DFT results

Task: estimate the TPSS result for tetragonal Zr<sub>2</sub>TiGe<sub>2</sub> [#127].
Answer: density of states within about 0.4 eV of the Fermi level 0.850 states/eV per atom

Q: What does optB86b-vdW give for orthorhombic HfTi<sub>3</sub>N [#38]?
A: The density of states within about 0.4 eV of the Fermi level is 0.940 states/eV per atom.

Task: estimate the HSE06 result for tetragonal TiNi<sub>2</sub>ZnAl<sub>4</sub> [#139].
Answer: density of states within about 0.4 eV of the Fermi level 0.316 states/eV per atom

Q: What does mBEEF give for Hg replacing Al (HgAl) in cubic Ir<sub>7</sub>Al [#225] (1 out of 4)?
A: The density of states within about 0.4 eV of the Fermi level is 0.798 states/eV per atom.

Task: estimate the PBEsol result for neutral Nb on the Ta site (NbTa) in orthorhombic TaNb<sub>2</sub>Mo<sub>3</sub> [#51] (24-atom supercell).
Answer: density of states within about 0.4 eV of the Fermi level 0.715 states/eV per atom

Q: What does r2SCAN give for neutral Nb on the vanadium site (Nb<sub>V</sub>) (next to 8 V) in tetragonal NbV<sub>5</sub>Mo<sub>2</sub> [#139] (32-atom supercell)?
A: The density of states within about 0.4 eV of the Fermi level is 1.257 states/eV per atom.

Q: What does r2SCAN give for trigonal Zr<sub>2</sub>In<sub>9</sub> [#147]?
A: The density of states within about 0.4 eV of the Fermi level is 0.413 states/eV per atom.

Q: What does HSE12s give for trigonal ScNi<sub>2</sub>P<sub>2</sub> [#164]?
A: The density of states within about 0.4 eV of the Fermi level is 0.559 states/eV per atom.

Task: estimate the PBEsol result for a neutral Zn-on-Ti antisite in TiCu3Zn4 [P4/mmm] (32-atom cell).
Answer: density of states within about 0.4 eV of the Fermi level 0.421 states/eV per atom

Task: estimate the PBEsol result for neutral Co on the Ni site (CoNi) (site 3 of 3) in hexagonal CoNi<sub>7</sub> [#187] (24-atom supercell).
Answer: density of states within about 0.4 eV of the Fermi level 1.436 states/eV per atom, spin polarisation near the Fermi level -70.96 %, net spin moment of the cell 19.98 μB and largest spin moment on one atom 1.791 μB

Q: What does LDA give for a neutral missing Ge atom (VGe) (4-fold site) in tetragonal SrRhGe<sub>3</sub> [#107] (25-atom supercell)?
A: The density of states within about 0.4 eV of the Fermi level is 0.436 states/eV per atom.

Task: estimate the r2SCAN+D3(BJ)-ATM result for a neutral missing Al atom (VAl) in hexagonal Ti<sub>2</sub>Cu<sub>3</sub>Al [#194] (36-atom supercell).
Answer: density of states within about 0.4 eV of the Fermi level 0.667 states/eV per atom, spin polarisation near the Fermi level 15.29 % and largest spin moment on one atom 1.234 μB

Task: estimate the PBEsol result for Ti replacing Y (TiY) in tetragonal Y<sub>2</sub>ScTe<sub>2</sub> [#127] (1 out of 12).
Answer: density of states within about 0.4 eV of the Fermi level 0.935 states/eV per atom

Q: What does MN15-L give for L10 PdCd?
A: The density of states within about 0.4 eV of the Fermi level is 0.278 states/eV per atom.

Q: What does PBEsol give for a neutral Co vacancy (next to 5 Ag, 2 Co and 5 Cu) in Co3Ag2Cu3 [Cm] (24-atom cell)?
A: The density of states within about 0.4 eV of the Fermi level is 0.955 states/eV per atom, the spin polarisation near the Fermi level is -64.51 %, the net spin moment of the cell is 13.37 μB and the largest spin moment on one atom is 1.714 μB.

Task: estimate the PBEsol result for Zr substituting for Hf (site 2 of 2) in Hf3TiN4 [Cmmm] (16.7% Zr).
Answer: density of states within about 0.4 eV of the Fermi level 0.342 states/eV per atom